* vanadium iron antimonide (VFeSb) (F-43m, No. 216): r2SCAN shear modulus (Hill average) 69.01 GPa, Young's modulus (Hill average) 183.1 GPa, elastic constant C11 314.4 GPa, elastic constant C12 106.4 GPa, elastic constant C44 52.14 GPa
* magnesium zinc oxide (MgZnO2) (Cm, No. 8): PET-MAD-S 1.6 (machine-learned potential) volume 11.8 Å³ per atom
* In2AlAsSb2 (P3m1, No. 156): r2SCAN lowest optical phonon at the zone centre (negative if imaginary) 37.71 cm⁻¹
* hafnium titanium oxide (HfTi3O8) (C222, No. 21): PBEsol longest distance from Ti to its first shell of neighbours 2.054 Å
* indium gallium selenide (InGaSe2), 2D slab: LDA (remark: doubtful) ionization energy 6.22 eV
* Co3Cu intermetallic (I4/mmm, No. 139): PBEsol lattice constant a 3.505 Å, lattice constant c 6.991 Å, density 9.296 g/cm³, mean distance to the nearest neighbour 2.475 Å, shortest distance from Co to its first shell of neighbours 2.475 Å, longest distance from Co to its first shell of neighbours 2.478 Å
* Al4P2AsSb (Pmm2, No. 25): PBEsol volume 23.0 Å³ per atom
* elpasolite Cs2LiLaCl6 (Fm-3m): r2SCAN volume 30.9 Å³ per atom